ordered Ni3Ge0.8Si0.2 (P4/mmm, no. 123) | r2SCAN meta-GGA | magnetisation 0.030 T | spin polarisation at Fermi level -36 %